When Rh₃Pt (space group I4/mmm) is calculated with DFT (r2SCAN), the shear modulus is 143 GPa and the Young's modulus is 366 GPa.
When the (112̄0) surface plane of TiVO₃ (space group R3c) is calculated with RPBE, the adsorption energy of H by RPBE is -0.41 eV.
When Y₇Mn₈SbTe₈O₄₈ (space group P1̄) (element: Sb) is calculated with harmonic phonons (r²SCAN+U, with PBEsol+U's Born charges), the root-mean-square displacement of Sb along one axis at 0 K by r2SCAN+U is 0.0416 Å and the root-mean-square displacement of Sb along one axis at 298 K by r2SCAN+U is 0.103 Å.
We ran G0W0@r²SCAN, before the exciton on ilmenite-type NaBiO₃ and found that its calculated band gap by G0W0, before the exciton is 3.22 eV.
We ran the study of doping limits (r²SCAN, against HSE06's band edges) on Hf₃SnO₈ (space group P2) and found that its n-type doping limit below the conduction-band bottom is 0.82 eV and its p-type doping limit above the valence-band top is 1.14 eV.
We ran DFT (r2SCAN) on the (110) surface plane of BaCu₂Sb₂ (space group P4/nmm) and found that its work function is 3.61 eV.
When the (111) surface of Li4Ca3Si2N6 (space group C2/m) is calculated with DFT (r2SCAN), the surface energy is 1.16 J/m².
We ran DFT (r2SCAN) on Rh₂UO₆ (space group P4₂/mnm) and found that its density is 8.43 g/cm³, its energy above competing phases is -43 meV/atom and its cohesive energy is 5.70 eV/atom.
When a neutral V_In center in In₂SnSe (space group I4̄2d) (In-rich) is calculated with r²SCAN+rVV10, the defect formation energy is 1.51 eV.
When trirutile-type Li₂GeF₆ is calculated with DFT (r2SCAN), the mean energy of the longitudinal polar phonons is 69 meV.
When Mg₈Zn₃GeTe₁₂ (space group P1) is calculated with r²SCAN+rVV10, the density is 4.27 g/cm³, the energy above competing phases is 51 meV/atom and the cohesive energy is 3.01 eV/atom.
We ran DFT (r2SCAN) on Hf₃Ti₂Al₃ (space group P6₃/mcm) and found that its volume is 18.7 Å³ per atom.
When an Ag_Ge center in Ge₂As₂Se₅ (space group P3̄m1) is calculated with a hydrogen-like model (on r²SCAN+rVV10's band mass) (remark: a hydrogen-like estimate), the defect's acceptor level, above the valence-band top is 0.00 eV and the defect's deepest level, from the nearer band edge is 0.00 eV.
We ran DFT (r2SCAN) on CsSiTe₃ (space group Cc) and found that its net moment is 0.00 μB per atom.
When Sr2CaF6 (space group Immm) is calculated with r²SCAN+rVV10, the shear modulus is 38 GPa and the Young's modulus is 98 GPa.
We ran r²SCAN+rVV10 on the (110) surface plane of Pb₃GeTe₄ (space group P4/mmm) and found that its surface energy is 0.30 J/m².
When LuPt₂Si (space group Pnma) is calculated with DFT (r2SCAN), the shear modulus is 65 GPa and the Young's modulus is 174 GPa.
We ran DFT (r2SCAN) on LaTiSbO6 (space group P312) and found that its depth of the self-trapped electron's level is 1.24 eV, its electron self-trapping energy is 0.33 eV and its self-trapping energy of an electron on a metal or metalloid is 0.33 eV.
We ran QSGW with the vertex on CsAsSe₃ (space group P2₁) and found that its band gap by QSGW with the vertex is 2.70 eV and its least direct gap by QSGW with the vertex is 2.70 eV.
We ran DFT (r2SCAN) on Sr₂TiPt₇P₃ (space group I4̄m2) and found that its volume is 17.5 Å³ per atom.
When the (130) surface of RbPbBr3 (space group Cmcm) is calculated with r²SCAN+rVV10, the ionization potential is 5.71 eV.
We ran r²SCAN+rVV10 on CdAlSbTe (space group Pmn2₁) and found that its volume is 31.6 Å³ per atom.
We ran DFT (r2SCAN) on the (010) surface plane of Ti₅NbC₃ (space group C2/m) and found that its work function is 3.46 eV.
We ran DFT (r2SCAN) on a neutral V_Bi center in TlBiS₂ (space group R3̄m) (Bi-rich) and found that its defect formation energy is 2.90 eV.
We ran r²SCAN+rVV10, against HSE06's band edges on Sn on As's site in TlAgPbAs2S5 (space group P-1) and found that its defect's donor level, below the conduction-band bottom is 1.30 eV, its defect's acceptor level, above the valence-band top is 0.82 eV and its defect's deepest level, from the nearer band edge is 0.82 eV.
We ran DFT (r2SCAN) on Zr₁₂TiSn₃O₃₂ (space group I4̄3m) and found that its energy of formation is -3.32 eV per atom.
When Eu₃Ge₅ (space group P6̄2m) is calculated with DFT (r2SCAN), the bulk modulus is 48 GPa.
When the (101) surface plane of ZrTi₂Ga₄ (space group I4/mmm) is calculated with DFT (r2SCAN), the work function is 4.51 eV.
When skutterudite BaRu₄Sb₁₂ is calculated with DFT (r2SCAN), the volume is 24.3 Å³ per atom.
When AuIn₃₁Te₁₆Se₃₂ (space group Cm) is calculated with r²SCAN+rVV10, the largest atomic moment is 0.31 μB, the magnetisation is 0.00 T and the lead of parallel spins over the best other order is -3 meV per magnetic atom.
When LaScTeO₆ (space group P3̄1c) is calculated with DFT (r2SCAN), the bulk modulus is 134 GPa.
When Pd5Zn2Al (space group Pbam) is calculated with DFT (r2SCAN), the energy of formation is -0.65 eV per atom.